DFT results

1. Ru diffusion within the Σ5 symmetric tilt grain boundary with (210) boundary plane and [001] tilt axis in fcc Rh: PBEsol (remark: the same calculation in r2SCAN missed its lab check) sum of migration energy along [001] and any defect formation energy 2.29 eV, sum of migration energy along [1-20] and any defect formation energy 2.53 eV
2. Mo diffusion within the Σ5 symmetric tilt grain boundary with (210) boundary plane and [001] tilt axis in fcc Ir: RPBE (remark: the same calculation in r2SCAN missed its lab check) sum of migration energy along [001] and any defect formation energy 2.70 eV, sum of migration energy along [1-20] and any defect formation energy 3.04 eV, minimum activation energy over directions, referenced to bulk diffusion -1.67 eV, difference between grain-boundary and bulk activation energies plus segregation energy (lowest-barrier direction) -1.75 eV